Simulation summary

| crystal | space group | system | theory | remark | result |
|---|---|---|---|---|---|
| NbRh3 | Pm-3m | (311) surface, 5.8 Å film | LDA | doubtful: it includes the strain energy of another functional's geometry | surface energy σ 3.4 J m⁻² |
| Zn2Sn2PSb3 | C2 | - | PBEsol | - | average distance d_avg from Sb to the 4 nearest atoms 2.724 Å |
| cubic Cs2PoI6 | Fm-3m | (111) facet, 20.3 Å slab | PBEsol | - | theoretical E_g 1.4 eV |
| FePt4 | I4/m | (110) surface, 8.7 Å film | HSE06 | - | work function 5.1 eV |
| ScGeSb3Te7 | P3m1 | Br substituting for Te (site 6 of 7), 1 in 28 | HSE06 | - | theoretical maximum gap around the Fermi energy 0.422 eV; theoretical energy separation between the highest filled and lowest empty states 0.000 eV |
| hexagonal EuHgPb | P63mc | (10-10) facet, 4.3 Å slab | HSEsol | - | spin polarization near the Fermi level 21.60 %; largest local magnetic moment (spin contribution) 7.056 Bohr magnetons |
| SrHf7C8 | P4/mmm | far pair | r2SCAN | - | density of electronic states g(E) within roughly 0.4 eV on either side of the Fermi level 0.272 states/eV per atom |
| Zr8N2O3 | C2/m | (110) surface, 5.5 Å film | vdW-DF-cx | - | work function 2.7 eV |